LaPtPdIn in P-6m2 | PET-MAD-S 1.6 (machine-learned potential) | volume: 22.0 Å³/atom
Zr4SnC2Sb in P-6m2, hexagonal, (11-20)-oriented surface, slab thickness = 5.1 Å | HSE06 (remark: doubtful: it includes the strain energy of another functional's geometry) | surface energy: 1.90 J/m2
HfAgGe2 in P4/nmm, tetragonal, silicon-on-germanium substitution (SiGe) (next to 4 Ge and 4 Hf), on 1 of 16 sublattice sites | r2SCAN | lattice constant a: 3.838 Å | lattice constant c: 9.593 Å | mean distance from the doped site to its 8 nearest neighbours: 2.766 Å | change in volume per atom: -0.412 %
SrCaSi in F-43m, cubic, (110)-oriented surface, slab thickness = 12.9 Å | PBEsol+D3(BJ) | electron affinity: 2.89 eV